DFT results

With DD-PBE0 on HSE06 geometries, we obtain for the point defect Rh_i in 4H-SiC [P63mc] (4H polytype, charge +1, spin 1, about C3v symmetry, nucleus: Si with 4 C at 1.85 to 1.88 Å, 4.0 Å from the atom with the most spin, mean of 3 alike) (remark: the ground state is unsure; the isotropic part lacks core polarization) a Si-29 contact hyperfine constant of -28.6 MHz and a ²⁹Si anisotropic hyperfine parameter b (with A∥ = a + 2b) of -3.41 MHz.

With PBEsol ΔSCF on r2SCAN+rVV10 geometries, we obtain for a Cl atom (bonded to Mo, and to Si and Co of the surface) of intact adsorbed MoOCl4 on CoSi2(111) (bare, Si-Co-Si termination) (0.91 nm⁻² coverage) (remark: not checked against measurements; partly dissociated, with a bond stretched by over 18%; at best metastable, as a reacted form is lower) a BE(Cl 2p3/2) + Φ(adsorbate-free surface) − BE(Cl 2p3/2, Cl bonded to Mo in MoOCl4 gas) of -1.94 eV.